Computed values

Formula, Symmetry, Functional, Result
TlLaTe2, R-3m, HSE06 hybrid DFT, calculated least direct gap 2.19 eV; calculated band gap with spin-orbit coupling 1.24 eV
CsBe4P3, P4/mmm, QSGW with the vertex, band gap by QSGW with the vertex 1.87 eV; least direct gap by QSGW with the vertex 1.99 eV
BaTa10W12As4, P4/mmm, r2SCAN+rVV10, shear modulus 80 GPa; Young's modulus 206 GPa
Sc2HfSiO4(AsO4)2(010) slab, Imma, r2SCAN meta-GGA, surface energy 0.81 J/m²